Within r2SCAN, Sc3Cu4Ge2Si2 (Immm) is found to have a stiffness matrix element C44 of 82.5 GPa, a stiffness matrix element C55 of 74.5 GPa and a stiffness matrix element C66 of 103 GPa.

ScMg2Pd2Zn2 (C2/m) was studied in r2SCAN, where its stiffness matrix element C46 equals 19.3 GPa.

Ni2ZnP (Pnma) was studied in r2SCAN, where its stiffness matrix element C44 equals 92.1 GPa, its stiffness matrix element C55 equals 52.5 GPa and its stiffness matrix element C66 equals 92.7 GPa.

Within r2SCAN, Y2CuAu3Al4 (P-4m2) is found to have a stiffness matrix element C11 of 165 GPa, a stiffness matrix element C12 of 66.1 GPa, a stiffness matrix element C13 of 95.5 GPa, a stiffness matrix element C33 of 156 GPa, a stiffness matrix element C44 of 39.8 GPa and a stiffness matrix element C66 of 36.7 GPa.

Within r2SCAN, In2AlCrSe6 (C2/c) is found to have a stiffness matrix element C44 of 38.4 GPa, a stiffness matrix element C55 of 25.5 GPa, a stiffness matrix element C66 of 17.1 GPa, a stiffness matrix element C15 of 1.6 GPa, a stiffness matrix element C25 of 11.3 GPa and a stiffness matrix element C35 of -10.5 GPa.

CaLa5Te8 (I-4) was studied in r2SCAN+rVV10, where its stiffness matrix element C16 equals 1.0 GPa.

Within r2SCAN, MgHfZr (P4/nmm) is found to have a stiffness matrix element C11 of 136 GPa, a stiffness matrix element C12 of 34.3 GPa, a stiffness matrix element C13 of 55.3 GPa, a stiffness matrix element C33 of 90.8 GPa, a stiffness matrix element C44 of 58.3 GPa and a stiffness matrix element C66 of 21.0 GPa.

Within r2SCAN, SrCaGaSi (Amm2) is found to have a stiffness matrix element C11 of 106 GPa, a stiffness matrix element C12 of 20.4 GPa, a stiffness matrix element C13 of 21.0 GPa, a stiffness matrix element C22 of 82.9 GPa, a stiffness matrix element C23 of 25.6 GPa and a stiffness matrix element C33 of 67.4 GPa.